Simulation summary

1T-PtSSe, nanosheet, 4 layers by PBE+D3(BJ) (remark: doubtful) → density of states within about 0.2 eV of the Fermi level 0.160 states/eV per atom
Ti3Co2NiSi2Ge (Pm) by revTPSS → computed band gap 0.00 eV
Ga₂AlAs₃ (Imm2) by PBE0@PBE → computed smallest direct gap 1.981 eV
SnGeS₄ (P2/m) by r²SCAN+D3(BJ) (remark: doubtful: it includes the strain energy of another functional's geometry) → formation energy -0.45 eV per atom
TiWMoReS₈ (Pmm2) by PBE+D3(BJ) → formation energy -0.99 eV per atom
Co₃NiCu₂ (C2/m) by PBEsol → computed band gap 0.00 eV
Pd₃P₂S₈ (P3̄m1), nanosheet, 3 layers by LDA → ionization energy 6.23 eV
TiSn2SSe5 (P3m1), neutral Ti vacancy, 36-atom cell by PBE+D3(BJ) (remark: doubtful: the moment doesn't fit the electron count, so bands are partly filled on this k-mesh) → net spin moment of the cell 0.667 μB, largest spin moment on one atom 0.076 μB
cubic Na₃SbSe₄ (I4̄3m) by PBE (remark: doubtful) → static dielectric constant 17.0
GeSiO4 (P21), (001) surface, 7.0 Å film by PBE+D3 → ionization energy 8.01 eV
GeSiN2O (Cm), Bi substituting for Ge, 25% Bi by HSE06@PBE → computed widest gap near the Fermi level 2.561 eV, computed gap between filled and empty levels 1.126 eV, net spin moment of the cell 1 μB, largest spin moment on one atom 0.186 μB
Sn₂GeSi (P3m1), neutral Oᵢ center, 32-atom cell, from the pure elements by WC (remark: doubtful: it includes the strain energy of another functional's geometry) → formation energy -2.07 eV